Computed values

According to HSE06 on r²SCAN+rVV10 geometries, a 0°-aligned WS2/WS2 bilayer (bottom layer AbA, top layer BcB) (sites lettered from the bottom, anions in capitals, in an applied vertical field D/ε0, positive upward, atoms held fixed) (remark: not checked against measurements) has an α_⊥/(ε_0A) (electronic polarizability normalized by area A, slope of potential step vs. field) of 10.07 angstrom.
At the r²SCAN+rVV10 level, wurtzite AlN with Mg on 12.5% of the cation sites and Zr on 12.5% of the cation sites, with the dopants confined to every second basal plane (stress-free, Al36Mg6Zr6N48 cell, single domain) (remark: this method missed its lab check) shows a piezoelectric modulus d33 of 9.1 pm/V, a piezoelectric modulus d31 of -3.6 pm/V, a piezoelectric modulus d15 of -4.0 pm/V and a film piezoelectric modulus d33,f under substrate clamping, along c of 6.18 pm/V.
According to HSE06 hybrid DFT, Ga on Hf's site next to a vacancy of O in HfZrO4 (space group Pc) (an ordered alloy, in its lowest form at each charge) (remark: not checked against measurements) has a lowest eigenvalue of the elastic dipole tensor in charge state -1, with the Fermi level at the VBM (positive for lattice expansion) of -1.4 eV, an intermediate principal value of the elastic dipole tensor (positive = expansive) for charge state -1, Fermi level at the VBM of 1.1 eV and a largest elastic dipole eigenvalue at charge -1, Fermi energy at the valence-band maximum (positive if the lattice expands) of 5.7 eV.
According to HSE06 hybrid DFT, the Cl_O defect in cubic Sc2O3 (remark: this method missed its lab check on levels) has a no-phonon line energy for hole trapping by the defect in charge state 0 of 5.07 eV, an E_rel (h⁺ capture at q = 0) of 1.12 eV, a mean phonon energy of the q → q + 1 hole-capture transition with q = 0 of 62 meV, a lower bound on the HR factor for hole capture at charge 0 of 18.1, a classical barrier ΔE_b for non-radiative hole capture in the 0 charge state of 3.49 eV and a free-to-bound emission peak (radiative hole capture, initial q = 0) of 3.95 eV.
At the RPBE//rev-vdW-DF2 level, the reaction Pt(MeCp)* → Pt(cyclo[C(CH2)CHCHCHCH])* + H* on Si-terminated PtSi(011) (axes b < a < c) shows a transition-state energy relative to the adsorbed reactant of 0.64 eV.
According to ωB97X-D3(BJ), gaseous GaCl2(NMe3)⁺ (singlet, cation of: dichloro(trimethylamine)gallium) has a Hirshfeld charge of the gallium atom of 0.61 e, a Hirshfeld charge per Cl atom of -0.09 e and a Hirshfeld charge on the trimethylamine ligand of 0.57 e.
According to r2SCAN meta-GGA, In on Te's site in α-TeO2 (space group P41212) has a closest indium–oxygen distance, charge state -1 of 2.07 angstrom, a displacement of In from the lattice site in charge state -1 of 0.02 angstrom, a closest indium–oxygen distance, charge state -3 of 2.06 angstrom and a displacement of In from the lattice site in charge state -3 of 0.16 angstrom.
According to optB88-vdW//r²SCAN+rVV10, the reaction Ru(tmm)(CO)3 → Ru(tmm)(CO)2* + CO* (Ru(tmm)(CO)3 = tricarbonyl(trimethylenemethane)ruthenium) at a full inhibitor layer of acetylacetone (enol) (bound by Hacac → C5H7O2* + ½ H2; 3.3 per nm²) on clean molybdenum (110) surface (1.54 nm² cell) (remark: not checked against measurements; a higher saddle may lie on the way; an unconfirmed saddle) has a ΔE‡ relative to the separated reactants of 2.37 eV, an activation barrier from the adsorbed state of 3.02 eV and a change in transition-state energy on inhibition, inhibited minus uninhibited, most favourable site on each surface of 6.86 eV.
According to rev-vdW-DF2 with spin-orbit coupling, a monolayer of SnS2 atop a polar Ga2Se3 monolayer isostructural with α-In2Se3 (1×1 on 1×1 cells, the polar layer strained to fit, the polar layer's dipole away from SnS2, which lies on its sixfold side) (remark: not checked against measurements) has a CB offset of SnS2 measured from the polar layer's CB edge of -0.409 eV and a lowest conduction-band energy of SnS2 referred to the vacuum on the polar-layer side of the heterostructure of -4.183 eV.
According to CCSD(T)//ωB97X-D3(BJ), electron-impact ion-pair formation from gas-phase WClBr giving WCl⁺ and Br⁻ (remark: not checked against measurements; a ground state's spin is unsure) has a reaction threshold energy from thermochemistry at 0 K of 8.51 eV.
At the r2SCAN meta-GGA level, a Ga atom (neighbours O at 1.82, 1.84, 1.88 and 1.93 Å; nearest metal Zn at 3.03 Å; 4.77 Å from the defect) at an O vacancy (charge +1; the missing O was bonded to 2 Ga and 1 Zn; nearest metals Ga at 1.8 Å, Ga at 2.0 Å, Zn at 2.6 Å, Zn at 3.0 Å and Zn at 3.4 Å) in Ga-Zn-O in the amorphous phase (Ga:Zn at. ratio 1:5) (remark: not checked against measurements; a learned potential made the glass; this method's Ga and In couplings were 30 to 70% too small in two measured radicals; the isotropic part lacks core polarization; this form is never the stable one in HSE06) shows an isotropic component of the ⁶⁹Ga hyperfine coupling tensor of 57.9 MHz, a principal hyperfine parameter A_ii(⁶⁹Ga), smallest by absolute value of 54.4 MHz, a ⁶⁹Ga hyperfine coupling A_yy (intermediate-magnitude principal value) of 54.6 MHz and a largest-magnitude ⁶⁹Ga A-tensor principal component of 64.7 MHz.
According to transition-state theory with Eckart tunneling on ωB97M-V//ωB97X-D3(BJ), the gas-phase reaction Hf(CH3O)(MeCp)2(CH3) + HOSiH2OSiH2OH → Hf(OSiH2OSiH2OH)(MeCp)2(CH3) + CH3OH (second reactant: a molecular model of a pair of neighbouring silanols; surface modeled: silica) (remark: not checked against measurements; a proton relay through the neighboring OH wasn't searched, and can be far lower; overstated, as the saddle lies below the reactants) has a log10 k at 100 °C (high-pressure limit, k in cm³ molecule⁻¹ s⁻¹) of -15.3, a log10 k at 200 °C (high-pressure limit, k in cm³ molecule⁻¹ s⁻¹) of -15.9, a log10 k at 300 °C (high-pressure limit, k in cm³ molecule⁻¹ s⁻¹) of -16.3 and a log10 k at 400 °C (high-pressure limit, k in cm³ molecule⁻¹ s⁻¹) of -16.6.